{"compound": "O dangling bond backed by one Al near the amorphous Al2O3/monolayer WSe2 interface", "system": "1.0 Å into the a-Al2O3 from interface 2", "method": "HSE06+D3(BJ)", "remark": "one site in one model; one charge is only metastable; a nearby site is lower; a lower state of another sort isn't counted; the defect moves or rebonds away from this site; this method missed its lab check; includes rebonding", "vertical level above valence band of monolayer WSe2 (charge 0 to -1) [eV]": 1.24, "relaxation energy after the vertical transition from charge 0 to -1 [eV]": 1.68, "offset ΔQ of the potential energy minima in the configuration coordinate diagram, 0/-1 [amu^½ Å]": 15.8}